Calculated properties

| formula | case | functional | remark | I-Si distance in the transition state (breaking bond) [Å] | magnitude of the transition state's imaginary frequency (rigid slab) [cm-1] | net Bader charge on the adsorbate in the transition state [e] | zero-point correction to the forward barrier [eV] |
|---|---|---|---|---|---|---|---|
| the reaction SiH2I2* → SiH2I* + I* on Ni/Si-terminated NiSi(111) precovered with 6.9 Cl per nm² | 1.16 nm² cell | rev-vdW-DF2 | the barrier may be too low, as DFT didn't follow the whole path | 3.28 | 85 | 0.01 | -0.04 |